DFT results

r2SCAN+rVV10 run on (101̄0) surface of β-Si₃N₄ with NH₂ and NH coverages of 4.5 and 4.5 nm⁻², surface Si atom (bonded to 4 N; 3.2 Å below the surface's top heavy atom; one of 6 alike) finished: minimum Si–N bond length = 1.72 angstrom, d_max(Si–N) = 1.74 angstrom